First-principles data

Crystal; Theory; Remark; Electron barrier [eV]; Hole barrier [eV]
Ge₂ON₂(110) contacted by Cu(110); r²SCAN+rVV10 with HSE06 band edges; this method failed a lab check: a barrier's change between two metals on one substrate; 2.03; 2.43